Within r²SCAN, the chromium arsenide CrAs2 (C2/m, No. 12) (ε_[001] = +1.5%, uniaxial) is found to have a maximum first-shell bond length around chromium of 2.881 Å and an average Poisson strain of -0.326 %.